Calculated properties

Task: estimate the r²SCAN result for MgMn5As4 (Ima2).
Answer: largest atomic moment 4.07 μB, magnetisation 0.00 T and lead of parallel spins over the best other order -443 meV per magnetic atom

Q: What does r²SCAN give for LaMnO₃ (Imma, No. 74)?
A: The largest atomic moment is 3.39 μB, the magnetisation is 0.78 T, the size of the spin polarisation at Fermi level is 100 % and the lead of parallel spins over the best other order is 25 meV per magnetic atom.
In the lab, LaMnO3 (Pnma) shows an ordered moment of 3.7 μB (for Mn).

Task: estimate the RPBE result for Li₂BeO₂ (Iba2, No. 45) (compare: structure).
Answer: volume in RPBE 8.19 Å³ per atom and formation energy in RPBE -2.047 eV per atom

Task: estimate the r2SCAN+rVV10 result for PO₂ (Pmn2₁, No. 31).
Answer: volume 14.3 Å³/atom

Q: What does r²SCAN give for K₂PoO₃ (P6₃, No. 173)?
A: The density is 4.61 g/cm³, the energy above competing phases is 51 meV/atom and the cohesive energy is 3.51 eV/atom.

Task: estimate the r²SCAN result for CsYCd2Te4 (P3m1).
Answer: net moment 0.00 μB/atom

Task: estimate the r²SCAN result for Li2PtH6 (Fm-3m).
Answer: net moment 0.00 μB/atom

Task: estimate the r2SCAN+U result for P2-NaCoO₂ (P6₃/mmc, No. 194).
Answer: binding energy of a hydrogen-like donor 349.70 meV, orbital radius of a hydrogen-like donor 2.8 Å and static permittivity that screens a point charge 7.8

Task: estimate the HSE06+D3 result for LuI₃ (R3̄, No. 148).
Answer: calculated band gap 3.66 eV
When it is measured, the band gap is 4.2 eV.

Task: estimate the GGA-PBE result for Na₅HoTe₄ (I4₁/amd, No. 141) (remark: 4f moments left out).
Answer: net moment 0.00 μB/atom

Task: estimate the r²SCAN result for MgBeH4 (Cmcm).
Answer: net moment 0.00 μB/atom

Task: estimate the r2SCAN+rVV10 result for Ag₂SnTe₂ (P3̄m1, No. 164).
Answer: density 7.21 g/cm³ and cohesive energy 3.09 eV/atom

Q: What does r²SCAN give for CaLuAgTe₃ (R3m, No. 160)?
A: The electronic permittivity by r2SCAN is 7.53.

Task: estimate the r2SCAN+U result for VO₂(M1) (P2₁/c, No. 14).
Answer: density 4.64 g/cm³ and energy above competing phases -17 meV/atom
Measurements on VO2 (P21/c) find a density of 4.65 g/cm³ (specific gravity).

Q: What does GGA-PBEsol give for Tl₂Hg₃S₄ (C2/c, No. 15)?
A: The energy of formation is -0.23 eV/atom.

Task: estimate the G0W0 from r2SCAN result for cubic TiSnO₃ (Pm3̄m, No. 221).
Answer: least direct gap by G0W0 from r2SCAN 2.33 eV and excess of the least direct gap over the band gap by G0W0 from r2SCAN 0.05 eV

Task: estimate the r²SCAN result for KFe₂Cr₂Se₅ (R3m, No. 160).
Answer: largest atomic moment 3.09 μB, magnetisation 0.00 T, size of the spin polarisation at Fermi level 0.0 % and lead of parallel spins over the best other order -20 meV per magnetic atom

Task: estimate the GGA-PBE result for Ni₂PdCl₆ (P2/c, No. 13).
Answer: density 3.28 g/cm³, energy above competing phases 67 meV/atom and cohesive energy 2.99 eV/atom

Task: estimate the r²SCAN result for Cd₃Ni₄O₈ (R3̄m, No. 166).
Answer: calculated band gap 0.76 eV

Task: estimate the r2SCANh result for SrMg2N2 (P-3m1).
Answer: calculated least direct gap 3.06 eV, density 3.83 g/cm³ and energy above competing phases -32 meV/atom

Task: estimate the r2SCAN+U result for FeP₂O₆ (C2/c, No. 15).
Answer: net moment 0.00 μB/atom

Task: estimate the r²SCAN result for Sr₂GaOsO₆ (P4/mmm, No. 123).
Answer: calculated least direct gap 0.97 eV

Task: estimate the r²SCAN result for EuIr4B4 (P42/n).
Answer: energy of formation -0.58 eV/atom

Task: estimate the r²SCAN result for MnPt₅P (P4/mmm, No. 123).
Answer: shear modulus 77.4 GPa and Young's modulus 208 GPa